Simulation summary

compound	space group	functional	result
Be3MgS2Se2	R3m	DD-r2SCANH	calculated smallest direct gap 4.536 eV
Li₂RuSc₃	#123	LDA	density of states within about 0.4 eV of the Fermi level 0.970 states/eV per atom; largest spin moment on one atom 0.001 μB